DFT results

[r2SCAN+U] Ag3Cu3Mn2O10 (C2/m): volume per atom = 12.5 Å3/atom